Computed values

According to HSE06, a rhenium substitutional on gallium (Re(Ga)) in gallium nitride (charge +2, spin 1, about C3v symmetry, nucleus: Ga with 4 N at 1.92 to 2.04 Å, 3.21 Å from the atom with the most spin, mean of 3 alike) (remark: the isotropic part lacks core polarization) has an isotropic hf interaction constant a of ⁶⁹Ga of 43.7 MHz and an axial hyperfine coupling constant b of ⁶⁹Ga (with A∥ = a + 2b) of 3.60 MHz.

According to DD-PBE0 on HSE06 geometries, the calcium-indium pair (Ca(Ga)–In(Ga)) in β-gallium oxide in C2/m (charge +1, spin 1, on the Ga site with 6 O at a mean 2.00 Å and the Ga site with 6 O at a mean 2.00 Å, about C1 symmetry, nucleus: Ga with 4 O at 1.80 to 1.90 Å, 3.88 Å from the atom with the most spin) (remark: the isotropic part lacks core polarization) has an isotropic hf interaction constant a of ⁶⁹Ga of -38.2 MHz and an axial hyperfine coupling constant b of ⁶⁹Ga (with A∥ = a + 2b) of 0.99 MHz.